## AlN(10-10) slab with each top Al terminated by a single NH2 and each top N by a single H, Al atom (in AlClH2N; bonded to N and Cl, and to 2 N of the surface) of the adsorbed product of the step N-AlMeCl* + NH3 → N-AlCl(NH2)* + CH4 (earlier: AlMe2Cl monomer binds at N-H and loses Me as CH4), surface concentration Γ = 1.08 nm⁻²
r2SCAN ΔSCF on r2SCAN+rVV10 geometries results
remark: not checked against measurements; the product may have lower forms
core-level Al 2p3/2 binding-energy shift (relative to Al bonded to 2 C and Cl in gaseous AlMe2Cl): -2.32 eV
initial-state part of the Al 2p3/2 shift (relative to Al bonded to 2 C and Cl in gaseous AlMe2Cl): -0.91 eV
final-state (screening) part of the Al 2p3/2 shift (relative to Al bonded to 2 C and Cl in gaseous AlMe2Cl): -1.41 eV

## bare a-Al2O3, Al atom (in C2H6Al; bonded to 2 C, and to 2 O of the surface) of reacted AlMe2Cl (split into C2H6Al (on Al and O) and Cl (on Al)), surface concentration Γ = 0.90 nm⁻²
r2SCAN ΔSCF on r2SCAN+rVV10 geometries results
remark: its lab check passed, but had no case like this; one small patch, and a learned potential made the glass; other products may be lower
core-level Al 2p3/2 binding-energy shift (relative to the substrate's own line): 0.01 eV
initial-state part of the Al 2p3/2 shift (relative to the substrate's own line): -0.08 eV
final-state (screening) part of the Al 2p3/2 shift (relative to the substrate's own line): 0.09 eV

## bare NiAl(110), surface Al atom (bonded to 6 Ni and 3 Al, and to Cl of the adsorbate; 0.1 Å above the adsorbate-free surface's top heavy atom; one of 4 alike) beside intact adsorbed ZrCl4, coverage 1.08 per nm²
RPBE ΔSCF on r2SCAN+rVV10 geometries results
remark: its lab check passed, but had no case like this
core-level Al 2p3/2 binding-energy shift (relative to the substrate's own line): 0.35 eV

## bare RuAl(110), surface Al atom (bonded to 6 Ru and 4 Al, and to Cl of the adsorbate; level with the adsorbate-free surface's top heavy atom) beside reacted SiH3Cl (split into SiH (on Ru), 2 × H (on Ru) and Cl (on Al and Ru)), coverage 1.00 per nm²
r2SCAN ΔSCF on r2SCAN+rVV10 geometries results
remark: its lab check passed, but had no case like this; other products may be lower
core-level Al 2p3/2 binding-energy shift (relative to the substrate's own line): 1.02 eV
initial-state part of the Al 2p3/2 shift (relative to the substrate's own line): 1.04 eV
final-state (screening) part of the Al 2p3/2 shift (relative to the substrate's own line): -0.02 eV